{"compound": "antimony selenide iodide", "space_group": "No. 62", "system": "+2.4% biaxial strain in the (100) plane, other dimensions held", "method": "PET-OMAD-S+D3(BJ) (machine-learned potential)", "ΔE vs. the undeformed cell [meV per atom]": 6.494, "average in-plane stress (tensile positive) [GPa]": 1.399}